Compound, Space group, Case, Functional, Remark, Work function [eV]
Ru2PtGa3, -, "thin film exposing the (010) face, t_film ≈ 13 Å, surface ∥ parent {110}_cubic, outermost Ru → Fe", r²SCAN, -, 4.5
CuZn2Al, No. 59, "(100) surface plane, 6.4 Å thick layer", PBEsol, -, 4.6
Sc3AsTe, No. 11, "(100) surface plane, 6.4 Å thick layer", r2SCAN+SOC, -, 2.8
SrPdNiGa5, Imm2, "(010) surface, 10.7 Å film", PBEsol, -, 4.0
VOCl, Pmmn, "sheet, 2 layers", rev-vdW-DF2, -, 5.4
diindium selenide (In2Se), -, "thin film exposing the (001) face, t ≈ 9 Å, outermost In atoms replaced with Li", PBEsol, -, 2.7
HfWO4, No. 129, "(100) surface plane, 5.3 Å thick layer", r²SCAN, "doubtful: the cells may differ in a second way, such as a distortion that only some of them made, so their differences needn't come from the stated change", 3.4
Sc3RhAl3Si2, P-62m, "(10-10) surface, 22.8 Å film", r2SCAN+rVV10, -, 3.5
Fe10Si, -, "thin film exposing the (100) face, t ≈ 10 Å, outermost Fe atoms replaced with Ru", optPBE-vdW, -, 4.5
LaAu, No. 62, "(001) surface plane, 11.8 Å thick layer", r²SCAN, -, 2.7
Pd2AuCuSn4, No. 164, "(10-10) surface plane, 10.7 Å thick layer", HSE06, -, 4.3
Cs2NbBr2I4, C2/m, "(110) surface, 20.4 Å film", PBEsol, -, 3.8
Ca4Zn2Al, No. 166, "(0001) surface plane, 8.4 Å thick layer", r²SCAN, -, 2.5
TaMoTe4, -, sheet, HSE06, -, 5.1
La6GeTe3S2, No. 12, "(010) surface plane, 6.4 Å thick layer", LDA, -, 2.9
YRh2B2C, No. 139, "(100) surface plane, 7.5 Å thick layer", HISS+SOC, -, 4.3
SrPdSb, No. 194, "(11-20) surface plane, 11.2 Å thick layer", PBEsol, -, 4.0
α-RhBi2, -, "(001) surface plane, 6.2 Å thick layer", r2SCAN+D3(BJ)-ATM, -, 3.9
BaMgGa3, -, "thin film exposing the (100) face, t ≈ 14 Å, outermost Ga atoms replaced with In", PBEsol, -, 3.7
RhZn, -, "thin film exposing the (110) face, around 10 Å in thickness", LDA, -, 5.2
Ti2CoNi2Si4, No. 156, "(11-20) surface plane, 7.7 Å thick layer", BEEF-vdW, -, 4.6
Mg3Y2Cu, P63/mmc, "(10-10) surface, 10.2 Å film", HSE06, -, 3.3
TaAl, No. 194, "(11-20) surface plane, 8.7 Å thick layer", HISS, -, 3.6
Mg3Gd, No. 225, "(110) surface plane, 5.1 Å thick layer", r²SCAN, not the ground state, 3.6
CaNiIn2, Cmcm, "(001) surface, 11.3 Å film", HSEsol, -, 4.2
Ta2Pt, No. 140, "(101) surface plane, 12.0 Å thick layer", r²SCAN, -, 4.5
CoIn2, No. 70, "(100) surface plane, 7.7 Å thick layer", r²SCAN, "doubtful: the cells may differ in a second way, such as a distortion that only some of them made, so their differences needn't come from the stated change", 4.0
ReOF2, -, "neutral vacant F site (VF) (site 2 of 2) in a sheet, 32-atom simulation cell", PBEsol, doubtful, 6.5
Pt4AuCu, No. 123, "(110) surface plane, 5.9 Å thick layer", vdW-DF3-opt2, -, 5.7
V2S, No. 129, "free-standing 2D crystal, 2-layer", vdW-DF2, -, 4.6
IrCo2Ni, -, "(11-20) film, about 8 Å thick, with Rh for the outermost Co", HSE06, doubtful, 4.5
LaCuRhGe2, No. 119, "(100) surface plane, 4.2 Å thick layer", PBEsol, -, 3.8